Simulation summary

Compound; Symmetry; Case; Method; Result
SrCo₂P₂O₈; P1̄; (001) surface, top layer O, then Co; r²SCAN+U; μ_loc (topmost Co atoms) 2.45 Bohr magnetons
Ti₄CN₃; P2/c; -; DFT (r2SCAN); "dNN(Ti–N) 2.09 Å; dNN(Ti–C) 2.10 Å"
rhodium triarsenide; Im3̄; (211) surface, top layer As, then half a layer of Rh and As; DFT (r2SCAN); WF 4.8 eV
V₀.₇₅Zr₀.₂₅N; Fm3̄m; random substitutional alloy; DFT (r2SCAN); V/N 10 Å3/atom